DFT results

We ran the study of adsorption in HSE06 (starting from r2SCAN's structures) on the (001) surface of PdCu47Ge6 in P1 and found that its HSE06 adsorption energy of CO is -0.52 eV.
When the (101) surface of PbHfS3 in Pnma (slab: large) is calculated with the study of adsorption in HSE06 (starting from r2SCAN+rVV10's structures), the HSE06 adsorption energy of CO is -0.45 eV.
We ran the study of adsorption in HSE06 (starting from r2SCAN's structures) on a (001) slab of Sc2Hf5NbN8 in I4/mmm, no. 139 and found that its HSE06 adsorption energy of CO is -1.43 eV.
We ran the study of adsorption in HSE06 (starting from r2SCAN+rVV10's structures) on a (100) slab of PdAlGe2Ir2Te3 in P21/c, no. 14 and found that its HSE06 adsorption energy of CO is -0.52 eV.
When a (0001) slab of 2H-WS2 is calculated with the study of adsorption in HSE06 (starting from r2SCAN+rVV10's structures), the HSE06 adsorption energy of CO is 0.04 eV.
We ran the study of adsorption in HSE06 (starting from r2SCAN's structures) on the (010) surface of Ba2PbO4 in Cmce (slab: large) and found that its HSE06 adsorption energy of CO is -0.69 eV.
When a (001) slab of CoScCrO4 in P4122, no. 91 (slab: large) is calculated with the study of adsorption in HSE06 (starting from r2SCAN's structures), the HSE06 adsorption energy of CO is -0.66 eV.
We ran the study of adsorption in HSE06 (starting from r2SCAN's structures) on a (100) slab of Cu2Ga2GeSiS8 in C2, no. 5 (slab: large) and found that its HSE06 adsorption energy of CO is -0.45 eV.
When a (010) slab of CuMg2InW4O16 in P2/c, no. 13 is calculated with the study of adsorption in HSE06 (starting from r2SCAN's structures), the HSE06 adsorption energy of CO is -0.72 eV.
We ran the study of adsorption in HSE06 (starting from r2SCAN+D4's structures) on a (100) slab of SiSe2 in Fdd2, no. 43 (slab: large) and found that its HSE06 adsorption energy of CO is -0.02 eV.
We ran the study of adsorption in HSE06 (starting from r2SCAN's structures) on a (11-22) slab of Sc2Te3 in P-31c, no. 163 and found that its HSE06 adsorption energy of CO is -0.61 eV.
When the (0001) surface of Mo3Au2N2 in P-3m1 is calculated with the study of adsorption in HSE06 (starting from r2SCAN's structures), the HSE06 adsorption energy of CO is -0.37 eV.